{"formula": "ZnO", "case": "copper-indium pair (Cu_Zn–In_Zn), lowest-energy structure taken separately for each charge", "xc": "DD-r²SCAN", "remark": "not checked against measurements", "relaxation volume ΔV_rel of the +1 charge state, Fermi energy at the valence band edge [Å³]": 8.0, "relaxation volume ΔV_rel of the +1 charge state, Fermi energy at the conduction band edge [Å³]": 10.4, "gradient of formation energy against tensile biaxial strain, (001) plane, charge +1, p-type limit (EF at VBM) [meV/%]": -126, "dE_f/dε for uniaxial stress ∥ [100] (ε > 0 in tension, q = +1, EF = E_VBM, min. over orientations) [meV/%]": -54, "strain coefficient of the formation energy (tension positive) for uniaxial loading along [100] with free lateral relaxation, most positive over orientations, charge +1, Fermi level at EV [meV/%]": -23}
{"formula": "Pd2Si", "sg": "P-62m", "case": "interstitial He, most stable site, He next to 9 Pd and 2 Si, host Si displaced off the lattice sites", "xc": "r2SCAN", "remark": "rough, from a coarse k-mesh", "Ω_rel [Å³]": 12.7}
{"formula": "AlMo3", "sg": "Pm-3n, No. 223", "case": "helium interstitial (He_i), energetically preferred site, He with 3 Mo and 2 Al neighbors", "xc": "r2SCAN", "remark": "rough, from a coarse k-mesh", "Ω_rel [Å³]": 6.4}
{"formula": "α-quartz SiO2", "sg": "P3_221, No. 154", "case": "tin-sodium pair (Sn_Si–Na_i), lowest-energy structure taken separately for each charge", "xc": "DD-r²SCAN", "remark": "not checked against measurements", "relaxation volume ΔV_rel of the +1 charge state, Fermi energy at the valence band edge [Å³]": 25.9, "relaxation volume ΔV_rel of the +1 charge state, Fermi energy at the conduction band edge [Å³]": 46.5, "gradient of formation energy against tensile biaxial strain, (001) plane, charge +1, p-type limit (EF at VBM) [meV/%]": -110, "dE_f/dε for uniaxial stress ∥ [100] (ε > 0 in tension, q = +1, EF = E_VBM, min. over orientations) [meV/%]": -81, "strain coefficient of the formation energy (tension positive) for uniaxial loading along [100] with free lateral relaxation, most positive over orientations, charge +1, Fermi level at EV [meV/%]": 21}
{"formula": "rutile SnO2", "case": "aluminum-niobium pair (Al_Sn–Nb_Sn), lowest-energy structure taken separately for each charge", "xc": "HSE06", "remark": "not checked against measurements", "relaxation volume ΔV_rel of the +1 charge state, Fermi energy at the valence band edge [Å³]": -8.8, "relaxation volume ΔV_rel of the +1 charge state, Fermi energy at the conduction band edge [Å³]": 0.0}
{"formula": "β-SiC", "case": "boron-carbon pair (B_Si–C_Si), lowest-energy structure taken separately for each charge", "xc": "r2SCAN", "remark": "not checked against measurements", "relaxation volume ΔV_rel of the +1 charge state, Fermi energy at the valence band edge [Å³]": -12.6, "relaxation volume ΔV_rel of the +1 charge state, Fermi energy at the conduction band edge [Å³]": -13.1, "lowest (most negative or least positive) strain derivative of the formation energy among defect orientations, (001) biaxial tension, charge state +1, Fermi level at the valence band maximum [meV/%]": 241, "upper bound over defect orientations of the formation energy change per unit tensile biaxial strain in the (001) plane, charge +1, Fermi level at VBM [meV/%]": 242, "dE_f/dε for uniaxial stress ∥ [110] (ε > 0 in tension, q = +1, EF = E_VBM, min. over orientations) [meV/%]": 87, "strain coefficient of the formation energy (tension positive) for uniaxial loading along [110] with free lateral relaxation, most positive over orientations, charge +1, Fermi level at EV [meV/%]": 170}
{"formula": "Pt", "case": "substitutional phosphorus dopant (P_Pt)", "xc": "PBEsol", "remark": "this method missed its lab check", "Ω_rel [Å³]": 0.2, "formation energy sensitivity to equibiaxial tensile strain in the (111) plane, ∂E_form/∂ε [meV/%]": -2, "strain derivative of the defect formation energy for uniaxial stress along [100] (tensile strain positive), minimum over defect orientations [meV/%]": -30, "highest slope of formation energy vs. tensile strain among defect orientations, uniaxial stress along [100] [meV/%]": 14}
{"formula": "wurtzite AlN", "sg": "P63mc", "case": "Sc on Al's site next to a vacancy of N, in its lowest form at each charge", "xc": "HSE06", "remark": "not checked against measurements", "relaxation volume ΔV_rel of the -1 charge state, Fermi energy at the valence band edge [Å³]": 6.1, "relaxation volume ΔV_rel of the -1 charge state, Fermi energy at the conduction band edge [Å³]": -0.9, "gradient of formation energy against tensile biaxial strain, (001) plane, charge -1, p-type limit (EF at VBM) [meV/%]": -234, "dE_f/dε for uniaxial stress ∥ [100] (ε > 0 in tension, q = -1, EF = E_VBM, min. over orientations) [meV/%]": -112, "strain coefficient of the formation energy (tension positive) for uniaxial loading along [100] with free lateral relaxation, most positive over orientations, charge -1, Fermi level at EV [meV/%]": -69}
{"formula": "GaN", "case": "arsenic-manganese pair (As_N–Mn_Ga), lowest-energy structure taken separately for each charge", "xc": "DD-r²SCAN", "remark": "not checked against measurements", "relaxation volume ΔV_rel of the -1 charge state, Fermi energy at the valence band edge [Å³]": 20.3, "relaxation volume ΔV_rel of the -1 charge state, Fermi energy at the conduction band edge [Å³]": 14.3, "gradient of formation energy against tensile biaxial strain, (001) plane, charge -1, p-type limit (EF at VBM) [meV/%]": -410, "rate of change of formation energy with axial tensile strain, stress applied along [100] only, charge -1, electron chemical potential at the valence band maximum [meV/%]": -138}
{"formula": "β-Si3N4", "case": "carbon-carbon pair (C_Si–C_Si), lowest-energy structure taken separately for each charge", "xc": "HSE06", "remark": "the pair may not be bound; not checked against measurements", "relaxation volume ΔV_rel of the 0 charge state [Å³]": -9.9, "rate of change of formation energy with (001) in-plane biaxial tensile strain at charge 0 [meV/%]": 186, "strain derivative of the defect formation energy for uniaxial stress along [100] (tensile strain positive), charge state 0, minimum over defect orientations [meV/%]": 11, "rate of change of the formation energy with uniaxial-stress tensile strain along [100], q = 0, highest value over orientations [meV/%]": 124}
{"formula": "Pd", "sg": "Fm-3m", "case": "I trapped at a vacancy, I next to 12 Pd", "xc": "r2SCAN", "remark": "run without spin, though r2SCAN would give the crystal moments; rough, from a coarse k-mesh", "Ω_rel [Å³]": 7.4}
{"formula": "GaAs", "case": "molybdenum interstitial (Mo_i), lowest-energy structure taken separately for each charge", "xc": "HSE06", "relaxation volume ΔV_rel of the +1 charge state, Fermi energy at the valence band edge [Å³]": 8.5, "relaxation volume ΔV_rel of the +1 charge state, Fermi energy at the conduction band edge [Å³]": 27.3, "gradient of formation energy against tensile biaxial strain, (001) plane, charge +1, p-type limit (EF at VBM) [meV/%]": -44, "dE_f/dε for uniaxial stress ∥ [110] (ε > 0 in tension, q = +1, EF = E_VBM, min. over orientations) [meV/%]": -28, "strain coefficient of the formation energy (tension positive) for uniaxial loading along [110] with free lateral relaxation, most positive over orientations, charge +1, Fermi level at EV [meV/%]": -15}
{"formula": "α-Al2O3", "case": "carbon-gallium pair (C_Al–Ga_Al), lowest-energy structure taken separately for each charge", "xc": "r2SCAN", "remark": "not checked against measurements", "relaxation volume ΔV_rel of the +3 charge state, Fermi energy at the valence band edge [Å³]": 8.4, "relaxation volume ΔV_rel of the +3 charge state, Fermi energy at the conduction band edge [Å³]": 32.3}
{"formula": "argutite (GeO2)", "case": "palladium atom occupying a germanium lattice site (Pd_Ge), lowest-energy structure taken separately for each charge", "xc": "DD-r²SCAN", "remark": "not checked against measurements", "relaxation volume ΔV_rel of the -1 charge state, Fermi energy at the valence band edge [Å³]": 7.9, "relaxation volume ΔV_rel of the -1 charge state, Fermi energy at the conduction band edge [Å³]": -0.4}
{"formula": "monoclinic HfO2", "sg": "P21/c", "case": "Ba on Hf's site next to Sr on Hf's site, in its lowest form at each charge", "xc": "DD-r²SCAN", "remark": "the pair may not be bound; not checked against measurements", "relaxation volume ΔV_rel of the -4 charge state, Fermi energy at the valence band edge [Å³]": 21.8, "relaxation volume ΔV_rel of the -4 charge state, Fermi energy at the conduction band edge [Å³]": 16.8, "gradient of formation energy against tensile biaxial strain, (001) plane, charge -4, p-type limit (EF at VBM) [meV/%]": -733, "rate of change of formation energy with axial tensile strain, stress applied along [100] only, charge -4, electron chemical potential at the valence band maximum [meV/%]": -237}
{"formula": "W", "sg": "Im-3m, No. 229", "case": "argon interstitial (Ar_i), energetically preferred site, Ar with 4 neighboring W", "xc": "r2SCAN", "remark": "rough, from a coarse k-mesh", "Ω_rel [Å³]": 21.0}
{"formula": "Au", "case": "zinc–vacancy pair (Zn_Au–V_Au), at the energy minimum of the migration path", "xc": "r2SCAN", "remark": "a rival form or path lies close; the same calculation in PBEsol missed its lab check", "Ω_rel [Å³]": -10.9}
{"formula": "ZrHfO4", "sg": "Pc, No. 7", "case": "nitrogen-nitrogen pair (N_O–N_O), ordered phase of the alloy, minimum-energy defect configuration at each q", "xc": "HSE06", "remark": "not checked against measurements", "relaxation volume ΔV_rel of the +1 charge state, Fermi energy at the valence band edge [Å³]": 5.7, "relaxation volume ΔV_rel of the +1 charge state, Fermi energy at the conduction band edge [Å³]": 7.4}
{"formula": "cubic Y2O3", "sg": "Ia-3, No. 206", "case": "nitrogen-silicon pair (N_O–Si_Y), lowest-energy structure taken separately for each charge", "xc": "DD-r²SCAN", "remark": "not checked against measurements", "relaxation volume ΔV_rel of the -2 charge state, Fermi energy at the valence band edge [Å³]": 2.4, "relaxation volume ΔV_rel of the -2 charge state, Fermi energy at the conduction band edge [Å³]": -6.9, "lowest (most negative or least positive) strain derivative of the formation energy among defect orientations, (001) biaxial tension, charge state -2, Fermi level at the valence band maximum [meV/%]": -35, "upper bound over defect orientations of the formation energy change per unit tensile biaxial strain in the (001) plane, charge -2, Fermi level at VBM [meV/%]": -10, "dE_f/dε for uniaxial stress ∥ [110] (ε > 0 in tension, q = -2, EF = E_VBM, min. over orientations) [meV/%]": -81, "strain coefficient of the formation energy (tension positive) for uniaxial loading along [110] with free lateral relaxation, most positive over orientations, charge -2, Fermi level at EV [meV/%]": 64}
{"formula": "zincblende BN", "case": "magnesium atom occupying a boron lattice site (Mg_B), lowest-energy structure taken separately for each charge", "xc": "DD-r²SCAN", "remark": "not checked against measurements", "relaxation volume ΔV_rel of the -1 charge state, Fermi energy at the valence band edge [Å³]": 10.1, "relaxation volume ΔV_rel of the -1 charge state, Fermi energy at the conduction band edge [Å³]": 9.5, "gradient of formation energy against tensile biaxial strain, (001) plane, charge -1, p-type limit (EF at VBM) [meV/%]": -406, "rate of change of formation energy with axial tensile strain, stress applied along [110] only, charge -1, electron chemical potential at the valence band maximum [meV/%]": -205}
{"formula": "diamond-cubic Ge", "sg": "Fd-3m", "case": "As on Ge's site next to a vacancy of Ge, in its lowest form at each charge", "xc": "HSE06", "remark": "the spin is unsure", "relaxation volume ΔV_rel of the -1 charge state, Fermi energy at the valence band edge [Å³]": -16.5, "relaxation volume ΔV_rel of the -1 charge state, Fermi energy at the conduction band edge [Å³]": -24.6, "gradient of formation energy against tensile biaxial strain, (001) plane, charge -1, p-type limit (EF at VBM) [meV/%]": 97, "dE_f/dε for uniaxial stress ∥ [110] (ε > 0 in tension, q = -1, EF = E_VBM, min. over orientations) [meV/%]": 15, "strain coefficient of the formation energy (tension positive) for uniaxial loading along [110] with free lateral relaxation, most positive over orientations, charge -1, Fermi level at EV [meV/%]": 80}
{"formula": "Si2N2O", "sg": "Cmc2_1, No. 36", "case": "aluminum-vacancy pair (Al_Si–V_O), lowest-energy structure taken separately for each charge", "xc": "r2SCAN", "remark": "not checked against measurements", "relaxation volume ΔV_rel of the -1 charge state, Fermi energy at the valence band edge [Å³]": 2.4, "relaxation volume ΔV_rel of the -1 charge state, Fermi energy at the conduction band edge [Å³]": -8.3, "gradient of formation energy against tensile biaxial strain, (001) plane, charge -1, p-type limit (EF at VBM) [meV/%]": 28, "rate of change of formation energy with axial tensile strain, stress applied along [100] only, charge -1, electron chemical potential at the valence band maximum [meV/%]": 59}
{"formula": "monoclinic ZrO2", "sg": "P2_1/c, No. 14", "case": "fluorine-vacancy pair (F_O–V_O), at the energy minimum of the migration path", "xc": "HSE06", "remark": "a rival form or path lies close; not checked against measurements", "relaxation volume ΔV_rel of the +1 charge state, Fermi energy at the valence band edge [Å³]": -0.4, "relaxation volume ΔV_rel of the +1 charge state, Fermi energy at the conduction band edge [Å³]": -1.0}
{"formula": "HfSiO4", "sg": "I4_1/amd, No. 141", "case": "lanthanum-yttrium pair (La_Hf–Y_Hf), lowest-energy structure taken separately for each charge", "xc": "HSE06", "remark": "not checked against measurements", "relaxation volume ΔV_rel of the 0 charge state [Å³]": 27.2}